Ti2TlC MAX phase: calculated and measured properties

Lattice constant c. Measurements give 13.98 Å (X-ray diffraction). Calculations give 14.12 Å with r2SCAN.

Density. Measurements give 8.59 g/cm³ (X-ray diffraction) and 8.63 g/cm³ (theoretical density from lattice parameters). Calculations give 8.49 g/cm³ with r2SCAN, 8.69 g/cm³ with PBEsol and 8.57 g/cm³ with r2SCAN+rVV10.

Lattice constant a. Experiment gives 3.15 Å (MAX phase). Calculations give 3.164 Å with r2SCAN.